Crystal & Space group & System & Method & Remark & Result & measured \\
\hline
tetragonal silicon disulfide & - & Si-site Se (SeSi), substituted fraction x = 1/8 & HSE06 & doubtful & computed widest gap in the density of states around E$_F$ 1.455 eV & - \\
Pt$_3$S$_2$Se$_6$V & - & Pt-site Rh ($\mathrm{Rh_{Pt}}$) (site 3 of 3) in a sheet, 11.1% Rh substitution & HSE06 & - & computed widest gap in the density of states around E$_F$ 0.732 eV; computed energy separation between the highest filled and lowest empty states 0.341 eV; net spin magnetic moment per cell 2 Bohr magnetons; largest atomic spin magnetic moment 1.260 Bohr magnetons & - \\
beta-K2SO4-type barium orthosilicate & - & Si-site Ga (GaSi), substituted fraction x = 1/4 & AM05 & - & computed widest gap in the density of states around E$_F$ 4.347 eV; computed energy separation between the highest filled and lowest empty states 0.000 eV & - \\
triclinic MnO$_2$Rb & P$\bar{1}$ & neutral Rb vacancy (VRb) (7-fold site), 24-atom supercell & LDA+U & not the ground state; doubtful & computed widest gap in the density of states around E$_F$ 0.911 eV & - \\
rhombohedral Bi$_2$Se$_3$ & R$\bar{3}$m & aluminum atom occupying a bismuth lattice site, sublattice concentration 1/14 & HSE06 & - & computed widest gap in the density of states around E$_F$ 1.116 eV; computed energy separation between the highest filled and lowest empty states 1.116 eV & undoped Bi2Se3 (R-3m): band gap 0.3 eV (298 K) \\
cubic N$_2$RbV & Fd$\bar{3}$m & vanadium-site Nb ($\mathrm{Nb_{V}}$), 25% Nb substitution & r²SCAN+D3(BJ) & - & computed widest gap in the density of states around E$_F$ 1.009 eV; computed energy separation between the highest filled and lowest empty states 1.009 eV & - \\
tetragonal calcium tungstate (CaWO$_4$) & I4$_1$/amd & W-site vanadium, substituted fraction x = 1/6 & HSE06 & - & computed widest gap in the density of states around E$_F$ 4.273 eV; computed energy separation between the highest filled and lowest empty states 1.105 eV; net spin magnetic moment per cell 1 Bohr magnetons; largest atomic spin magnetic moment 0.272 Bohr magnetons & - \\
Al4As3Sb & I-42m & - & M05 & - & computed widest gap in the density of states around E$_F$ 2.624 eV; computed energy separation between the highest filled and lowest empty states 2.624 eV & - \\